Calculated properties

We ran r2SCAN meta-GGA on BaLaSn3 (Cmcm) and found that its minimum Sn–Sn interatomic distance is 2.83 Å, its d_NN(La–Sn) is 3.28 Å and its d_NN(Ba–Sn) is 3.69 Å.

When Hf3ZrN2 (C2/m) is calculated with r2SCAN meta-GGA, the number of 5d electrons per hafnium atom in filled states is 2.7, the hafnium 5d band centre (filled states only, Fermi level at zero) is -2.21 eV, the number of 4d electrons per zirconium atom in filled states is 2.8, the zirconium 4d band centre (filled states only, Fermi level at zero) is -2.02 eV, the number of 2p electrons per nitrogen atom in filled states is 4.1 and the nitrogen 2p band centre (filled states only, Fermi level at zero) is -5.17 eV.

We ran r2SCAN meta-GGA on Ti5Pd4P4 (I4/m) and found that its number of 3d electrons per titanium atom in filled states is 3.0, its titanium 3d band centre (filled states only, Fermi level at zero) is -2.14 eV, its number of 4d electrons per palladium atom in filled states is 9.2, its palladium 4d band centre (filled states only, Fermi level at zero) is -3.89 eV, its number of 3p electrons per phosphorus atom in filled states is 3.8 and its phosphorus 3p band centre (filled states only, Fermi level at zero) is -4.71 eV.

When C16H22N10O10 (P-1) is calculated with r2SCAN+rVV10, the effective mass of electrons is 30.00 m0.

We ran r2SCAN meta-GGA on V3Cr3B4 (Amm2) and found that its worst-axis ρ_0λ is 15.5 ×10⁻¹⁶ Ω m².

When Rh5Al2As (Pbam) is calculated with r2SCAN meta-GGA, the optical absorption per unit volume of a small spherical particle in water between 400 and 700 nm is 13 μm²/μm³ and the optical absorption per unit volume of a small spherical particle in water between 700 and 1350 nm is 4.0 μm²/μm³.

When Rb4CdF6 (R-3c) is calculated with r2SCAN meta-GGA, the volume per atom is 20.0 Å³ per atom.

We ran r2SCAN meta-GGA on TlNi2S3 (R-3m) and found that its d_NN(Ni–S) is 2.20 Å and its d_NN(Tl–Ni) is 3.02 Å.

We ran r2SCAN meta-GGA on MgFe5Rh6 (Immm) and found that its Mg atomic magnetic moment μ(Mg) is -0.05 μB.

When MnCr2GeTe6 (R3) is calculated with r2SCAN+rVV10, the formation energy from the elements is -0.29 eV atom⁻¹.

We ran r2SCAN+rVV10 on C12H9ClMnN8 (P-1) and found that its number of 1s electrons per hydrogen atom in filled states is 0.6, its occupied H 1s band center relative to the valence band maximum is -6.95 eV, its number of 3p electrons per chlorine atom in filled states is 5.0 and its occupied Cl 3p band center relative to the valence band maximum is -4.55 eV.

We ran r2SCAN meta-GGA on SrLaN2 (C2/m) and found that its volume per atom is 19.9 Å³ per atom.

When Ca2TiNbO6 (P21/m) is calculated with r2SCAN+U, the hole effective mass along the a axis is 1.8 m0 and the b-axis hole effective mass is 15 m0.

When LiN3 (C2/m) is calculated with r2SCAN meta-GGA, the energy offset between the first and second valence bands is 0.13 eV.

When PuMoB4 (Pbam) is calculated with r2SCAN meta-GGA, the density of states at the Fermi energy is 0.42 per eV per atom.

When MgC2S2O6F6 (R-3) is calculated with GW (G0W0 from r2SCAN), the calculated smallest direct band-gap energy E_g,dir is 11.39 eV, the QP renormalization factor Z_VBM is 0.82 and the QP renormalization factor Z_CBM is 0.88.